According to RPBE-D3//r²SCAN+rVV10, ZnEt2 adsorbed on chlorinated rutile TiO2(110), with 2.6 terminal Cl and 2.6 bridging Cl per nm² (coverage 0.87 per nm², intact) (remark: not checked against measurements; depends on the slab's thickness; at best metastable, as a reacted form is lower in r2SCAN+rVV10) has an adsorbate binding energy Eb (more negative = stronger binding) of -0.86 eV. At the HSE06-D3//r²SCAN+rVV10 level, Ti(OiPr)4 adsorbed on hydroxylated monoclinic HfO2(-111), with 2.3 terminal OH, 2.3 bridging OH and 2.3 H2O per nm² (coverage 0.57 per nm², intact) (remark: not checked against measurements; a bond of the surface opens) shows an adsorbate binding energy Eb (more negative = stronger binding) of -2.58 eV. According to HSE06-D3//r²SCAN+rVV10, 3-hexyne adsorbed on 4H-SiC(0001), with one OH on each top Si atom (coverage 1.02 per nm², intact) (remark: not checked against measurements; an idealized termination) has an adsorbate binding energy Eb (more negative = stronger binding) of -0.52 eV. At the rev-vdW-DF2 level, HF adsorbed on the W (110) facet (remark: this method missed its lab check) shows an adsorption energy ΔE_ads (exothermic negative) of -0.31 eV. According to optB88-vdW//rev-vdW-DF2, CH3C(O)CHCCH2 adsorbate on IrSi(011) with Si termination, indexed with axes b < a < c (remark: the same calculation in rev-vdW-DF2 missed its lab check) has an adsorption energy ΔE_ads (exothermic negative) of -2.85 eV and an energy of formation from CH4(g), H2O(g) and H2(g) of 4.29 eV. At the rev-vdW-DF2//r²SCAN+rVV10 level, NO adsorbed on α-quartz SiO2(0001) with 9.7 × 10¹⁴ geminal silanols per cm² (coverage 0.70 per nm², intact) (remark: the same calculation in r2SCAN+rVV10 missed its lab check) shows an adsorbate binding energy Eb (more negative = stronger binding) of -0.13 eV. According to rev-vdW-DF2//r²SCAN+rVV10, H2O adsorbed on Ge(111), with one H on each top Ge atom (coverage 0.80 per nm², intact) (remark: not checked against measurements) has an adsorbate binding energy Eb (more negative = stronger binding) of -0.09 eV. According to HSE06-D3//r²SCAN+rVV10, atomic F on the bare surface of amorphous Al2O3 (coverage 0.90 per nm²) (remark: not checked against measurements; one small patch, and a learned potential made the glass; a bond of the surface opens) has an adsorbate binding energy Eb (more negative = stronger binding) of -2.90 eV and an adsorption energy with respect to 1/2 F2(g) of -2.13 eV.